According to r²SCAN+rVV10, a MgB₄(100) [Pnma]/GeO₂(100) [P4₂/mnm] stack has a work of separation W_sep of 1.12 J/m², a closest atomic contact across the interface of 1.39 Å and an interfacial dipole shift of -1.72 eV. At the r²SCAN+rVV10 level, Os(0001) deposited on Ta₂O₅(110) (remark: this method failed a lab check: a work of adhesion's change between two substrates) shows a work of separation W_sep of 1.43 J/m², a metal–substrate work of adhesion W_a (not exceeding 2σ_metal) of 1.43 J/m² and a contact angle θ of 128 degrees. According to r²SCAN+rVV10, Sb(0001) on LaAlO3(11−20) (rhombohedral perovskite structure) (remark: this method failed a lab check: a work of adhesion's change between two substrates) has a work of separation W_sep of 0.40 J/m² and a metal–substrate work of adhesion W_a (not exceeding 2σ_metal) of 0.40 J/m². At the r²SCAN level, the AlAs(001)/SrVO₃ interface shows an interfacial energy σ of -1.68 J/m². According to r²SCAN, the BaCo/amorphous HfO₂ interface (remark: a learned potential made the glass; this method failed a lab check: effective work function on HfO₂) has a metal gate effective work function of 3.176 eV. At the r²SCAN+rVV10 with HSE06 band edges level, monolayer InSe on CoSi2(111) (remark: this method failed a lab check: a barrier's change between two contacts, against spectra) shows an n-type Schottky barrier height of 0.656 eV and a p-type Schottky barrier height of 1.756 eV. According to r²SCAN with HSE06 band edges, Zr2Co on 6H-SiC(0001) (remark: this method failed its lab check) has an n-type Schottky barrier height of 0.77 eV and a p-type Schottky barrier height of 2.13 eV. At the r²SCAN+rVV10 level, a WSi₂(110) [I4/mmm]/BaTiO₃(112̄0) [R3m] stack shows a closest atomic contact across the interface of 2.03 Å and an interfacial dipole shift of 0.69 eV. According to HSE, Se_Si at the WSi₂(110)/Si(001) interface (1.12×10¹⁴ per cm²) (remark: the reference site may not be converged; an idealized interface; the same calculation in r2SCAN failed its lab check) has a dopant segregation energy (interface minus Si bulk) of -2.02 eV, a segregation energy from bulk WSi₂ of -2.80 eV and a partitioning energy (bulk WSi₂ minus bulk Si) of 0.77 eV. At the r²SCAN+rVV10 level, a PtIn₂(111) [Fm3̄m]/MgAg(111) [Pm3̄m] stack shows a work of separation W_sep of 2.29 J/m², a closest atomic contact across the interface of 2.77 Å and a ΔΦ (PtIn₂ relative to MgAg) of 0.24 eV. According to HSE06 with spin–orbit coupling, In0.6875Al0.3125P/In0.1875Ga0.8125As on GaAs(001) has a CBM of In₀.₁₈₇₅Ga₀.₈₁₂₅As relative to In₀.₆₈₇₅Al₀.₃₁₂₅P of -0.478 eV, a VBM of In₀.₆₈₇₅Al₀.₃₁₂₅P relative to In₀.₁₈₇₅Ga₀.₈₁₂₅As of -0.625 eV, a computed band gap E_g of In₀.₆₈₇₅Al₀.₃₁₂₅P of 2.137 eV and a computed band gap E_g of In₀.₁₈₇₅Ga₀.₈₁₂₅As of 1.035 eV. At the r²SCAN+rVV10 with HSE06 band edges level, TlSbTe₂(0001) [R3̄m] on a GaAs(111)B [F4̄3m] substrate shows a VBM of TlSbTe₂ relative to GaAs of -0.29 eV.